First-principles data

## gaseous Zn(tBu)⁺, singlet, cation of: (tert-butyl)zinc
ωB97X-D3(BJ) results
net atomic charge of zinc in the Hirshfeld scheme: 0.63 e
t-butyl Hirshfeld charge: 0.37 e

## gaseous ZnMe(OMe)⁻, doublet, anion of: methoxo(methyl)zinc
ωB97X-D3(BJ) results
remark: the ion is at best metastable
net atomic charge of zinc in the Hirshfeld scheme: 0.03 e
sum of Hirshfeld atomic charges over the CH3 ligand: -0.43 e
Hirshfeld partial charge on the methoxido ligand: -0.60 e
Hirshfeld spin population on the Zn atom: 0.68
Hirshfeld spin population on the methyl ligand: 0.17
Hirshfeld spin population on the methoxy ligand: 0.14

## gaseous ZnEtBr⁻, doublet, anion of: bromo(ethyl)zinc
ωB97X-D3(BJ) results
net atomic charge of zinc in the Hirshfeld scheme: -0.03 e
Hirshfeld charge of the ethyl ligand: -0.43 e
net atomic charge of bromine in the Hirshfeld scheme: -0.54 e
Hirshfeld spin population on the Zn atom: 0.74
Hirshfeld spin population of the C2H5 ligand: 0.17
Hirshfeld spin population on the Br atom: 0.08

## gaseous ZnCl(NC4H8)⁻, doublet, anion of: chloro(pyrrolidino)zinc
ωB97X-D3(BJ) results
net atomic charge of zinc in the Hirshfeld scheme: 0.05 e
net atomic charge of chlorine in the Hirshfeld scheme: -0.51 e
Hirshfeld charge on the pyrrolidino ligand: -0.54 e
Hirshfeld spin population on the Zn atom: 0.79
Hirshfeld spin population on the Cl atom: 0.08
Hirshfeld spin population on the pyrrolidino ligand: 0.13

## gaseous Zn(NH2)2⁺, doublet, cation of: diamidozinc
ωB97X-D3(BJ) results
net atomic charge of zinc in the Hirshfeld scheme: 0.74 e
net Hirshfeld charge per NH₂ group: 0.13 e
Hirshfeld spin population on the Zn atom: -0.01
Hirshfeld spin on each NH2 group: 0.49

## gaseous ZnHBr⁺, doublet, cation of: bromohydridozinc
ωB97X-D3(BJ) results
net atomic charge of zinc in the Hirshfeld scheme: 0.63 e
net atomic charge of hydrogen in the Hirshfeld scheme: -0.04 e
net atomic charge of bromine in the Hirshfeld scheme: 0.41 e
Hirshfeld spin population on the Zn atom: 0.03
Hirshfeld spin population on the H atom: 0.00
Hirshfeld spin population on the Br atom: 0.98

## gaseous ZnH, name: zinc monohydride
ωB97X-D3(BJ) results
net atomic charge of zinc in the Hirshfeld scheme: 0.16 e
net atomic charge of hydrogen in the Hirshfeld scheme: -0.16 e
Hirshfeld spin population on the Zn atom: 0.79
Hirshfeld spin population on the H atom: 0.21

## gaseous ZnMe(vinyl)⁺, doublet, cation of: methyl(vinyl)zinc
ωB97X-D3(BJ) results
net atomic charge of zinc in the Hirshfeld scheme: 0.64 e
sum of Hirshfeld atomic charges over the CH3 ligand: -0.05 e
net charge on the vinyl ligand from Hirshfeld population analysis: 0.41 e
Hirshfeld spin population on the Zn atom: 0.07
Hirshfeld spin population on the methyl ligand: 0.07
Hirshfeld spin density on the vinyl ligand: 0.86

## gaseous ZnMe(SiCl3), name: methyl(trichlorosilyl)zinc
ωB97X-D3(BJ) results
net atomic charge of zinc in the Hirshfeld scheme: 0.45 e
sum of Hirshfeld atomic charges over the CH3 ligand: -0.22 e
Hirshfeld charge on the trichlorosilyl ligand: -0.23 e

## gaseous ZnMePh⁻, doublet, anion of: methyl(phenyl)zinc
ωB97X-D3(BJ) results
remark: the ion is at best metastable
net atomic charge of zinc in the Hirshfeld scheme: -0.02 e
sum of Hirshfeld atomic charges over the CH3 ligand: -0.43 e
Hirshfeld charge on the phenyl ligand: -0.55 e
Hirshfeld spin population on the Zn atom: 0.72
Hirshfeld spin population on the methyl ligand: 0.13
Hirshfeld spin population on the phenyl ligand: 0.15

## gaseous ZnFBr, name: bromofluorozinc
ωB97X-D3(BJ) results
net atomic charge of zinc in the Hirshfeld scheme: 0.60 e
net atomic charge of fluorine in the Hirshfeld scheme: -0.37 e
net atomic charge of bromine in the Hirshfeld scheme: -0.24 e

## gaseous ZnCl2(SMe2), name: dichloro(dimethyl sulfide)zinc
ωB97X-D3(BJ) results
net atomic charge of zinc in the Hirshfeld scheme: 0.44 e
Hirshfeld (stockholder) charge of each Cl atom: -0.34 e
Hirshfeld charge on the dimethyl sulfide ligand: 0.25 e

## gaseous ZnMe⁺, singlet, cation of: methylzinc
ωB97X-D3(BJ) results
net atomic charge of zinc in the Hirshfeld scheme: 0.87 e
sum of Hirshfeld atomic charges over the CH3 ligand: 0.13 e

## gaseous ZnMe(SH), name: methyl(sulfanyl)zinc
ωB97X-D3(BJ) results
net atomic charge of zinc in the Hirshfeld scheme: 0.47 e
sum of Hirshfeld atomic charges over the CH3 ligand: -0.21 e
hydrosulphide ligand charge (Hirshfeld): -0.26 e

## gaseous ZnMe(GeH3)⁺, doublet, cation of: (germyl)(methyl)zinc
ωB97X-D3(BJ) results
net atomic charge of zinc in the Hirshfeld scheme: 0.55 e
sum of Hirshfeld atomic charges over the CH3 ligand: 0.10 e
Hirshfeld charge on the germyl ligand: 0.35 e
Hirshfeld spin population on the Zn atom: 0.15
Hirshfeld spin population on the methyl ligand: 0.39
Hirshfeld spin population on the germyl ligand: 0.46

## gaseous ZnMeF⁺, doublet, cation of: fluoro(methyl)zinc
ωB97X-D3(BJ) results
net atomic charge of zinc in the Hirshfeld scheme: 0.89 e
sum of Hirshfeld atomic charges over the CH3 ligand: 0.39 e
net atomic charge of fluorine in the Hirshfeld scheme: -0.28 e
Hirshfeld spin population on the Zn atom: 0.24
Hirshfeld spin population on the methyl ligand: 0.72
Hirshfeld spin population on the F atom: 0.05